Calculated properties

According to RPBE, TaN (WC-type), (101̄2) twin boundary, O on N site (Γ = 1/0.69 atoms/nm²) (remark: not checked against measurements) has a segregation energy at the most stable site, relative to a substitutional site in bulk TaN (negative = favorable segregation) of -1.20 eV. According to DFT-PBEsol, Hf₀.₅Zr₀.₅O₂:Er (6.25 cat%) in the monoclinic P21/c phase with compensating V_O on 1.56% of sites (polar-phase (001) in-plane lattice, ε_∥ = -2%, this phase in its lowest-energy epitaxial orientation, single quasirandom Hf₁₅Zr₁₅Er₂O₆₃ supercell) (remark: not checked against measurements) has an energy difference from the polar Pca2_1 film, E − E_film(Pca2_1) of -30.5 meV per formula unit. At the HISS level, one F atom replacing one O atom in a-InGaZnO₄ at a reduced density of 5.53 g/cm³ (oxygen site, nearest neighbors in the defect-free cell: Ga 1.90 Å, Zn 2.02 Å, In 2.11 Å, Zn 2.12 Å) (remark: a learned potential made the glass; not checked against measurements; one site in one model; one of its charges may have a lower form; the ion has left its site, so it's more like an interstitial near a neutral vacancy; it settled at another place or with other bonds; includes a lasting rearrangement of the glass) shows a (+/-) charge transition level below the CBM of -0.28 eV. At the DFT-HSE06 level, Al on Hf's site next to Ta on Hf's site in HfO2 (Pca21) (charge +1, spin 1/2, about C1 symmetry, nucleus: Ta with 7 O at 1.93 to 2.26 Å, part of the defect, 4.19 Å from the atom with the most spin) (remark: transition-metal guests' couplings missed their lab check; the electron may be partly the host's own; the isotropic part lacks core polarization; in a test radical the isotropic part was over 25% off the all-electron value) shows an anisotropic hf constant b(¹⁸¹Ta) (defined by A∥ = a + 2b) of 0.32 MHz. At the dielectric-dependent r²SCAN hybrid on r²SCAN geometries level, Mn replacing Ga at a full screw dislocation in GaAs (gallium arsenide) (F4̄3m) (Burgers vector 1/2⟨110⟩, line along ⟨110⟩, core structure: glide set, reconstructed with a double period, one defect per 16.0 Å of line) (remark: the same calculation in r2SCAN missed its lab check in Si) shows a binding energy to the dislocation in charge state -1 (positive = attractive) of 0.50 eV. According to LAK on r²SCAN geometries, Mg-doped AlSb (F-43m, 5.4×10²⁰ cm⁻³, 3.12% of Al sites substituted) (ordered doping with neutral centers, lattice parameters constrained to undoped r2SCAN+rVV10 values, excluding spin-orbit coupling) (remark: not checked against measurements) has a M_rms·V_cell for dopant scattering of holes (q = 0.51 Å⁻¹, states 0.21 eV from E_v) of 69 eV Å³. At the r²SCAN+rVV10 level, the ligand transfer F* + SiCl(CH3)3 → Cl* + SiF(CH3)3, which hands Cl to a top Al atom (originally bonded to 4 F and 2 O) on amorphous-phase AlOF (surface area of 1.39 nm² per cell) (remark: this method missed its lab check on barriers; a more strongly bound state lies off this path; one site of one small amorphous model; the starting site has a lower form) shows a maximum energy climb along the path through desorption, from any state to a later one of 1.29 eV. At the DFT-r2SCAN level, P bound to the Co vacancy in CoSi₂ (cobalt disilicide) (Fm3̄m) (P at a site neighboring 8 Si) shows a minimum P-Si distance of 2.46 Å and a P–vacancy distance (vacancy on the nearest ideal Co site) of 0.00 Å. According to DFT-r2SCAN, the F_O–Be_Ga pair in β-gallium oxide (C2/m) (charge 0, at a 4-fold site of Ga and a 3-fold site of O, Cs symmetry, atom: the defect's Be, with 3 O as neighbours) has a highest single-atom vibrational wavenumber with all other atoms frozen of 803 cm^-1, a second-highest vibrational wavenumber from the single-atom partial Hessian (all other atoms frozen) of 733 cm^-1 and a lowest principal Einstein frequency of the atom with the rest of the lattice held fixed of 405 cm^-1. At the DFT-r2SCAN level, an O atom (neighbours Zn at 1.89 Å (which has 3 O), Zn at 1.96 Å (4 O), Zn at 2.00 Å (4 O), Zn at 2.10 Å (4 O); 2.46 Å from the defect) at an O vacancy (charge +2; the missing O was bonded to 1 In, 1 Ga and 2 Zn; nearest metals Ga at 1.9 Å, Zn at 2.3 Å, Zn at 2.3 Å, In at 2.8 Å and Zn at 3.4 Å) in amorphous oxide with a metal composition of In:Ga:Zn = 1:3:2 (remark: such values missed their lab check; a learned potential made the glass) shows a C_Q (e²qQ/h) of ¹⁷O of 3.55 MHz and a quadrupole asymmetry parameter η of 0.38. According to RPBE ΔSCF on r²SCAN+rVV10 geometries, a C atom (in C12H10Co2O6; bonded to 3 H and C; one of 3 alike) of reacted dicobalt hexacarbonyl tert-butylacetylene (rearranged) on bare (111)-oriented aluminum surface (areal coverage of 0.91 per square nanometer) (remark: not checked against measurements; other products may be lower; the hole is probably overscreened in this small cell; a charge-transfer final state, so the main line may lie higher) has a core-level C 1s binding-energy shift (relative to C bonded to 3 H and C in gaseous CCTBA, after adding the adsorbate-free surface's work function) of -1.20 eV. According to DFT-r2SCAN, interstitially incorporated Au in amorphous HfO₂ (defect charge +3, E_F at mid-gap, mean over cells (lowest-energy site in each)) (remark: not checked against measurements; a learned potential made the glass; the glass settled further in some cells) has an insertion energy relative to bulk Au of 5.31 eV and a solution energy relative to a free Au atom of 1.89 eV. At the RPBE//r²SCAN+rVV10 level, the reaction In(CH3)2* → InCH3* + CH3(g) (desorption of a radical) at a surface P atom on otherwise bare InP(110) (A = 1.47 nm² per surface cell) (remark: not checked against measurements; includes a rearrangement of the surface) shows a desorption reaction energy of 1.60 eV. According to rev-vdW-DF2, Rh(100) with adsorbed cyclo-CCHCHCHCHCH has a minimum adsorbate–surface C–Rh distance of 1.95 Å and a maximum C-C bond length within the adsorbate of 1.47 Å. At the HSE06 ΔSCF level, an O atom (bonded to 1 Zr at 2.05 Å and 2 Hf at 2.11 to 2.13 Å; 5.1 Å from the defect's centre; 2.8 Å into the amorphous Hf0.5Zr0.5O2 from the interface) at an O vacancy (charge 0; 5.6 Å into the amorphous Hf0.5Zr0.5O2 from the interface) in a stack of non-crystalline Hf₀.₅Zr₀.₅O₂ layer over a non-crystalline SiO₂ underlayer (remark: atoms' shifts narrowly missed their lab check; one small model of the interface; includes a wider rearrangement of the stack) shows a XPS binding-energy shift of O 1s from the same atom's defect-free value of 0.14 eV. At the DD-r²SCAN level, the Hᵢ–La_Zr pair in HfZrO₄ (HZO) (Pc) (ordered alloy, lowest-energy configuration for each charge state) (remark: not checked against measurements) shows a V_rel (q = 0) of 14.3 Å³, a slope of the defect formation energy versus biaxial strain in the (001) plane (tensile positive) for charge state 0 of -290 meV/% and a slope of defect formation energy vs. axial tensile strain, uniaxial stress in the [100] direction, q = 0 of -84 meV/%. According to DFT-HSE06, the Ni_Sn defect in rutile tin dioxide (P4₂/mnm) (charge -2, spin 1, about D2h symmetry, nucleus: Sn with 6 O at 2.01 to 2.09 Å, 3.68 Å from the atom with the most spin, mean of 4 alike) (remark: the isotropic part lacks core polarization) has a smallest-magnitude principal value of the ¹¹⁹Sn hyperfine tensor of -36.0 MHz, an intermediate-magnitude principal component of the tin-119 hyperfine interaction of -36.5 MHz and an A(¹¹⁹Sn) principal value (largest in magnitude) of -40.8 MHz. According to DFT-PBEsol, N/H anion-codoped Pca21 ZrO₂, N on 1.56% and H on 1.56% of the anion sublattice (Zr₃₂O₆₂NH supercell, zero stress) (remark: not checked against measurements) has a bulk modulus (Voigt–Reuss–Hill average) of 210 GPa and a shear modulus G (VRH) of 102 GPa. According to r²SCAN+rVV10 + harmonic transition-state theory on rescaled rev-vdW-DF2 geometries and vibrations, in-diffusion of Cl at Mo/Si-terminated tetragonal MoSi₂(110) (1.9 Cl atoms/nm² coverage, out of the favoured surface site into the favoured site 2.15 to 4.3 Å below the surface) (remark: not checked against measurements; a lower route may have been missed; the saddle leads to a state with a displaced host atom) has a log10 k (k in s⁻¹) at 200 °C of -98.5, a log10 k (k in s⁻¹) at 300 °C of -79.3 and a log10 k (k in s⁻¹) at 400 °C of -65.8. According to DFT-r2SCAN, Mn-doped InAs (F-43m, 5.6×10²⁰ cm⁻³, 3.12% of In sites substituted) (ordered doping with neutral centers, lattice parameters constrained to undoped r2SCAN+rVV10 values, excluding spin-orbit coupling) (remark: not checked against measurements; one dopant per cell can't show mixed charge states) has a number of mobile holes per impurity atom of 1. According to DFT-r2SCAN, the N_O defect in θ-alumina (C2/m) (on O bonded to 3 Al at 1.83 Å on average, magnetization 0 μB per cell at charge +3 and 1 μB per cell at charge +2) (remark: it has rearranged away from the named sites; the same atoms are lower as another defect; one charge would lose its carrier to a band; such energies were too low in their lab check) has an E_em^vert (e⁻ capture, initial q = +3) of 1.13 eV and a vertical photoionisation energy for hole release from charge state +3 of 4.44 eV. At the r²SCAN+rVV10 level, polar o-HfO₂ co-doped on the cation sublattice with La (12.5%) and Mo (6.25%) (0 GPa, Hf₂₆La₄Mo₂O₆₄ quasirandom supercell, single configuration, single domain, 1-axis on the long axis, 3-axis on the polarization vector as defined from cubic fluorite) (remark: not checked against measurements) shows a stiffness tensor element c44 of 77 GPa, a stiffness tensor element c55 of 64 GPa and a stiffness tensor element c66 of 99 GPa. At the PBEsol on r²SCAN+rVV10 geometries level, perovskite SrZrO3 with 2 interstitial H and 1 Sr vacancy in 8 formula units (lowest arrangement found, stress-free, space group Pm, pseudocubic axes a ≤ b ≤ c) (remark: this method missed its lab check) shows an optical relative permittivity parallel to a of 4.58, an optical dielectric constant along the b axis of 4.59 and an electronic (ion-clamped) permittivity along c of 4.38. At the ωB97X-D3(BJ) level, the reactant complex of the gas-phase reaction HfCp2Cl2 + Si(NH2)4 → Hf(NH2)CpCl2 + Si(NH2)3(cyclo[CHCHCHCHCH]) (singlet; second reactant: a molecular model of an amino group; surface modeled: silicon nitride) shows a Si–C distance (bond formed in the reaction) of 3.66 Å and a Si-C MBO (bond formed on reaction) of 0.00. According to optB88-vdW//rev-vdW-DF2, the reaction SiH3CH3* → CH3* + SiH3* on Si-terminated MnP-type RhSi(011) (axes b < a < c) precovered with 4.4 CH2CHCH2 per nm² (1.58 nm² cell) (remark: not checked against measurements; the layer rearranges into a higher form than its reference, and a lower one may exist) has a reaction energy with each species adsorbed separately of -0.07 eV. According to DFT-r2SCAN, the Cᵢ defect in Ru₂Al₃ (I4/mmm) (most stable position, C coordination: 2 Al + 4 Ru) (remark: rough, from a coarse k-mesh) has a trace of the relaxation volume tensor of 8.0 Å³. At the r²SCAN+rVV10 level, the reaction Zr(HCOO)3* + F* + HCOOH(g) → Zr(HCOO)4* + HF(g) at a top Zr atom (originally bonded to 6 F) on (1̄11) face of β-ZrF₄ (surface area of 1.80 nm² per cell) (remark: not checked against measurements; a state may be metastable) shows a ligand-uptake reaction energy of 0.19 eV. At the binary-encounter-Bethe (BEB) theory on G0W0 levels//ωB97X-D3(BJ) level, gaseous Cu(NEt2) (name: (diethylamido)copper) (remark: not checked against measurements) shows a total electron impact ionisation cross-section at 8 eV of 0.212 Å², a total electron impact ionisation cross-section at 10 eV of 0.685 Å², a total electron impact ionisation cross-section at 12 eV of 1.44 Å², a total electron impact ionisation cross-section at 15 eV of 3.45 Å², a total electron impact ionisation cross-section at 20 eV of 7.41 Å² and a total electron impact ionisation cross-section at 30 eV of 13.1 Å². According to ωB97M-V/SMD//B3LYP-D4, cleavage of the SiF₂-Si back bond (the Si-Si bond) by water with NH₃ as helper on an edge of a ten-atom Si cluster capped with H, representing a Si(100) face, in aqueous solution (associative pathway, 3 additional explicit waters, etchant concentration 1 mol/L) (remark: this method missed its lab check) has a ΔG‡ at 25 °C (maximum rise in G from the reactants or any prior minimum) of 29.2 kJ/mol, a base-10 logarithm of the per-bond Eyring rate in s⁻¹ at 25 °C and an etchant concentration of 1 mol L⁻¹ of 7.7 and a common logarithm of the per-bond second-order rate constant k_2 in L mol⁻¹ s⁻¹ (Eyring theory, 25 °C, infinite dilution) of 7.7. At the PBEsol ΔSCF on r²SCAN+rVV10 geometries level, a C atom (bonded to 3 H and Pt; C-Pt 1.99 Å) of intact adsorbed Pt(MeCp)Me3 on clean β-Si₃N₄(0001) surface (areal coverage of 0.67 per square nanometer) (remark: its lab check passed, but had no case like this; the surface is metastable, as it has a lower form; partly dissociated, with a bond stretched by over 18%; at best metastable, as a reacted form is lower) shows a BE(C 1s) relative to E_vac of the surface prior to adsorption (single-line experimental calibration) of 290.92 eV. According to DFT-PBEsol, Mg on Nb's site next to a vacancy of Nb in Nb (Im-3m) (in the lowest form on its migration path) (remark: a rival form or path lies close; this method missed its lab check) has a trace of the relaxation volume tensor of -5.7 Å³. According to harmonic transition-state theory on r²SCAN+rVV10//rev-vdW-DF2, the reaction SiCl2* → SiCl* + Cl* on Si-terminated Mo5Si3(110) (remark: the same calculation in rev-vdW-DF2 missed its lab check on barriers) has a log10 of the forward rate coefficient in s⁻¹ at 200 °C of 3.3, a log10 of the forward rate coefficient in s⁻¹ at 300 °C of 4.9, a log10 of the forward rate coefficient in s⁻¹ at 400 °C of 6.1, a log10 of the reverse rate constant in s⁻¹ at 300 °C, per site at unit coverages of 1.9 and a log10 of the reaction probability per incident gas molecule at 300 °C of 0.0.